DFT results

## the aqueous cleavage of the Si-O bond of Si(OSiH3)F2-OSiH3 (a cluster model of SiO2) by H3PO4, 1 further explicit water, etchant at 1 mol/L, an alternative to the lowest path found, associative path
r²SCAN-D4/SMD//B3LYP-D4 results
remark: this method missed its lab check
maximum Gibbs energy rise from the reactants or any minimum to a later transition state at 25 °C: 62.9 kJ mol⁻¹

## P-O bond-breaking step in PSG wet etching by aqueous HF (cluster model PO(OH)2-OSi(OH)3), 1 M etchant, 3 more waters treated explicitly, associative channel, distinct from the lowest-lying path found
ωB97M-V/C-PCM//B3LYP-D4 results
remark: this method missed its lab check
maximum Gibbs energy rise from the reactants or any minimum to a later transition state at 25 °C: 129.3 kJ mol⁻¹

## reaction of the F⁻ ion with SiH(SiH3)F-H (a cluster model of Si) in water that breaks the Si-H bond, microsolvated by 3 extra waters, 1 mol/L etchant, associative route
LC-ωPBE-D3(BJ)/SMD//B3LYP-D4 results
remark: this method missed its lab check
maximum Gibbs energy rise from the reactants or any minimum to a later transition state at 25 °C: 97.9 kJ mol⁻¹
decadic logarithm of the Eyring–Polanyi rate per bond in s⁻¹ at 25 °C with etchant at 1 mol dm⁻³: -4.4

## OH⁻ attack on an In(OH)2(H2O)-AsH2 cluster representing InAs with In–As bond rupture in aqueous medium, 4 further explicit H2O molecules, [etchant] 1 M, other than the lowest path found, hydrolysis pathway
ωB97M-V/SMD//B3LYP-D4 results
remark: this method missed its lab check; the metal has fewer neighbors than in many solids, so may react far more easily than its film; the metal may hold too few waters; ωB97M-V's barriers on metals are below measured ones
maximum Gibbs energy rise from the reactants or any minimum to a later transition state at 25 °C: 125.1 kJ mol⁻¹